Ni3MnTeSe3 (#160) by HSE06 (remark: doubtful: it includes the strain energy of another functional's geometry) -> formation energy -0.06 eV per atom
intermetallic HfZr12Zn3 (#123), neutral V_{Zr} (site 2 of 5), cell size N_atoms = 32 by r2SCAN -> mean outward shift of the defect site's first shell of neighbours -0.077 Å, largest shift of a host atom 0.162 Å